* otherwise hydrogen-terminated Si(001) 2x1 surface with rebonded SB-type steps, reaction SiH2(g) → SiH2* (addition to dangling bonds; the Si atom bridges the two sites) at the two atoms of the upper terrace's last dimer (bare Si and bare Si), 4.73 nm² simulation cell: r²SCAN+rVV10 bond length r(Si–Si) in the reaction product (shorter of two bonds created) 2.33 Å, d(Si–Si) in the product, longer of two new bonds 2.33 Å